First-principles data

r2SCAN with half a core hole gives an O atom (neighbours Zn at 1.97 Å (which has 4 O), Zn at 2.04 Å (3 O), Zn at 2.07 Å (4 O), In at 2.13 Å (5 O); 2.78 Å from the defect) at an O vacancy (charge 0; the missing O was bonded to 1 Ga and 2 Zn; nearest metals Zn at 1.6 Å, Ga at 1.7 Å, Zn at 1.8 Å, Zn at 2.7 Å and Zn at 3.3 Å) in a-InGaZnO$_4$ (1 eV broadening, energy scale calibrated to ZnO's measured peak) (remark: not checked against measurements; a learned potential made the glass) an O K-edge absorption intensity at the top of peak 1 of 4 (as a cross section) of 1.07 Mb, a σ$_{peak}$ (O K-edge, 2nd of 4 peaks) of 1.12 Mb, an O K-edge NEXAFS cross section at the 3rd of 4 maxima of 0.50 Mb and a σ$_{peak}$ (O K-edge, peak 4 of 4) of 0.49 Mb.